DFT results

| compound | space group | theory | formation energy from the elements [eV/atom] | experiment |
|---|---|---|---|---|
| CuHgAuSnTe4 | I-4 | r2SCAN+rVV10 | -0.12 | - |
| YCoGa5 | P4/mmm | DFT (r2SCAN) | -0.45 | - |
| SmAgSi | P-62m | DFT (r2SCAN) | -0.62 | - |
| Y4GeS3 | R-3m | DFT (r2SCAN) | -1.98 | - |
| In2SbSe | I41/amd | r2SCAN+rVV10 | -0.37 | - |
| Hf2Nb2Rh | I4/mmm | DFT-PBEsol | -0.38 | - |
| Sm5Ga2Bi | I4/mcm | DFT (r2SCAN) | -0.70 | - |
| Ag3Au3In | P63/m | DFT (r2SCAN) | -0.12 | - |
| In4GeSe4 | Pa-3 | HSE06+D3 | -0.53 | - |
| CuCrZrS4 | Imma | DFT (r2SCAN) | -1.24 | - |
| Sc4AgAlSi4 | P4/m | DFT (r2SCAN) | -0.71 | - |
| BiCu16B15Se32 | I-4 | r2SCANh | -0.20 | - |
| Na3HoI6 | C2 | r2SCAN+rVV10 | -1.52 | - |
| Rh3CuAl2 | P4/mmm | DFT (r2SCAN) | -0.79 | - |
| Cu7Au | Fm-3m | r2SCAN+rVV10 | 0.01 | - |
| BaNb3O7N | Cm | hybrid DFT (HSE06) | -2.61 | - |
| Hf2SnP | P63/mmc | DFT (r2SCAN) | -0.89 | - |
| Ba2Zn5Ge3 | Ibam | r2SCAN+rVV10 | -0.42 | - |
| LiAlSiO4 | I-4 | DFT (r2SCAN) | -2.99 | LiAlSiO4 (eucryptite): formation enthalpy = -2123.3 kJ/mol (298.15 K) |
| HfZrO4 | P21/c | r2SCAN+rVV10 | -3.77 | - |
| CaMg11Al | C2/m | revTPSS | -0.02 | - |
| Er2Pd5Au5 | C2/m | DFT (r2SCAN) | -0.66 | - |
| La3HgO | Imma | r2SCAN+rVV10 | -1.52 | - |
| Pd5Cu2Au5 | C2/m | DFT (r2SCAN) | -0.11 | - |